At the r2SCAN level, Mg31ZnO32 (Pm-3m) shows an energy separation ΔE to the next valence band of 0.00 eV. At the r2SCAN level, SrCaPd$_2$ (P4/mmm) shows a mean atoms-in-molecules (AIM) basin volume for Sr of 19.2 Å^3, a mean atoms-in-molecules (AIM) basin volume for Ca of 13.4 Å^3 and a mean atoms-in-molecules (AIM) basin volume for Pd of 30.6 Å^3.